Calculated properties

We ran r²SCAN+U on IrScMnO₆ (#163) and found that its mean force-constant self-term for Mn is 242 N/m, its mean force-constant self-term for Sc is 215 N/m, its mean force-constant self-term for Ir is 593 N/m and its mean force-constant self-term for O is 193 N/m. We ran r2SCAN meta-GGA on mercury pyroantimonate pyrochlore and found that its mean force-constant self-term for Hg is 118 N/m, its mean force-constant self-term for Sb is 558 N/m and its mean force-constant self-term for O is 215 N/m. When ScPSe₄ (#12) is calculated with r²SCAN+rVV10, the mean force-constant self-term for Sc is 130 N/m, the mean force-constant self-term for P is 271 N/m and the mean force-constant self-term for Se is 124 N/m. When AlNb₄C₃ MAX phase is calculated with r2SCAN meta-GGA, the mean force-constant self-term for Nb is 281 N/m, the mean force-constant self-term for Al is 93 N/m and the mean force-constant self-term for C is 253 N/m. We ran r²SCAN+rVV10 on AgC₂N₃ (silver(I) dicyanamide) (#152) and found that its mean force-constant self-term for Ag is 112 N/m, its mean force-constant self-term for C is 945 N/m and its mean force-constant self-term for N is 645 N/m. When VTiY₂O₆ (#14) is calculated with r²SCAN+U, the mean force-constant self-term for Y is 206 N/m, the mean force-constant self-term for Ti is 342 N/m, the mean force-constant self-term for V is 262 N/m and the mean force-constant self-term for O is 183 N/m. We ran r2SCAN meta-GGA on full-Heusler Ni2HfSn (Fm-3m) and found that its mean force-constant self-term for Ni is 58 N/m, its mean force-constant self-term for Hf is 174 N/m and its mean force-constant self-term for Sn is 163 N/m. When CaAu2O4 (I41/a) is calculated with r2SCAN meta-GGA, the mean force-constant self-term for Ca is 92 N/m, the mean force-constant self-term for Au is 481 N/m and the mean force-constant self-term for O is 223 N/m. We ran r²SCAN+U on CoZnGeO₄ (#91) and found that its mean force-constant self-term for Zn is 162 N/m, its mean force-constant self-term for Co is 208 N/m, its mean force-constant self-term for Ge is 420 N/m and its mean force-constant self-term for O is 239 N/m. We ran r2SCAN meta-GGA on Cr₄InNiSe₈ (#216) and found that its mean force-constant self-term for Ni is 80 N/m, its mean force-constant self-term for In is 148 N/m, its mean force-constant self-term for Cr is 158 N/m and its mean force-constant self-term for Se is 137 N/m. We ran r2SCAN meta-GGA on Zr₆NiCl₁₅ (#229) and found that its mean force-constant self-term for Ni is 181 N/m, its mean force-constant self-term for Zr is 187 N/m and its mean force-constant self-term for Cl is 79 N/m. We ran r2SCAN meta-GGA on scheelite-type calcium selenate and found that its mean force-constant self-term for Ca is 102 N/m, its mean force-constant self-term for Se is 934 N/m and its mean force-constant self-term for O is 267 N/m. We ran r²SCAN+U on V₂Ga₄O₉ (#165) and found that its mean force-constant self-term for Ga is 260 N/m, its mean force-constant self-term for V is 320 N/m and its mean force-constant self-term for O is 220 N/m. When MnCr₂S₄ (manganese thiochromite) (#12) is calculated with r2SCAN meta-GGA, the mean force-constant self-term for Mn is 73 N/m, the mean force-constant self-term for Cr is 181 N/m and the mean force-constant self-term for S is 142 N/m. We ran r2SCAN meta-GGA on Sr6Co(CN2)2N3 (P21212) and found that its mean force-constant self-term for Sr is 103 N/m, its mean force-constant self-term for Co is 220 N/m, its mean force-constant self-term for C is 850 N/m and its mean force-constant self-term for N is 318 N/m. When UNiBa₂O₆ (#225) is calculated with r²SCAN+U, the mean force-constant self-term for Ba is 89 N/m, the mean force-constant self-term for Ni is 160 N/m, the mean force-constant self-term for U is 678 N/m and the mean force-constant self-term for O is 144 N/m. We ran r²SCAN+rVV10 on CsC₃N₃Se₃ (#15) and found that its mean force-constant self-term for Cs is 30 N/m, its mean force-constant self-term for C is 724 N/m, its mean force-constant self-term for N is 604 N/m and its mean force-constant self-term for Se is 165 N/m. We ran r²SCAN+U+rVV10 on RbNiBr3 (P63/mmc) and found that its mean force-constant self-term for Rb is 16 N/m, its mean force-constant self-term for Ni is 97 N/m and its mean force-constant self-term for Br is 61 N/m. We ran r²SCAN+rVV10 on Al₄CaTe₇ (#31) and found that its mean force-constant self-term for Ca is 43 N/m, its mean force-constant self-term for Al is 138 N/m and its mean force-constant self-term for Te is 105 N/m. We ran r²SCAN+U on Na3Ca2WO6 (C2/m) and found that its mean force-constant self-term for Na is 60 N/m, its mean force-constant self-term for Ca is 174 N/m, its mean force-constant self-term for W is 507 N/m and its mean force-constant self-term for O is 172 N/m. When Co₅Ge (#65) is calculated with r2SCAN meta-GGA, the mean force-constant self-term for Co is 146 N/m and the mean force-constant self-term for Ge is 139 N/m. We ran r²SCAN+rVV10 on AgKTe (#194) and found that its mean force-constant self-term for K is 29 N/m, its mean force-constant self-term for Ag is 54 N/m and its mean force-constant self-term for Te is 84 N/m. When ZnTiNb2O8 (P2) is calculated with r2SCAN meta-GGA, the mean force-constant self-term for Zn is 125 N/m, the mean force-constant self-term for Ti is 305 N/m, the mean force-constant self-term for Nb is 480 N/m and the mean force-constant self-term for O is 215 N/m. We ran r2SCAN meta-GGA on TiGeO₄ (#14) and found that its mean force-constant self-term for Ti is 304 N/m, its mean force-constant self-term for Ge is 374 N/m and its mean force-constant self-term for O is 246 N/m.